DFT results

Formula, Symmetry, Case, Functional, Result
WMoS3Se, P3m1, (0001) plane strained biaxially by +1.2%, r2SCAN+D3(BJ), length of lattice vector a 3.238 angstrom; lattice parameter c 12.48 angstrom; ρ_calc 6.668 g/cm³; mean distance to the closest neighbouring atom 2.433 angstrom; min. S–1NN distance 2.408 angstrom; distance from S to its farthest first-shell neighbor 2.421 angstrom
Cr2Ga2GeO8, C2/m, -, PBE+U, length of lattice vector a 13.08 angstrom; b lattice parameter 2.995 angstrom; lattice parameter c 9.820 angstrom; angle β between the conventional lattice vectors a and c 127.9 degrees